With r2SCAN+U, we obtain for Ti$_{3}$NbO$_{8}$ [Cmc2$_{1}$] an electrons per atom (filled shells, Ti 3d) of 1.9, a band centre from the valence band top (filled shells, Ti 3d) of -5.31 eV, an electrons per atom (filled shells, Nb 4d) of 2.5, a band centre from the valence band top (filled shells, Nb 4d) of -6.52 eV, an electrons per atom (filled shells, O 2p) of 4.9 and a band centre from the valence band top (filled shells, O 2p) of -5.10 eV. Calculations on Pb$_{4}$GeTeS$_{4}$ [R3m] with r2SCAN+rVV10 yield an electron effective mass of 0.21 m_e.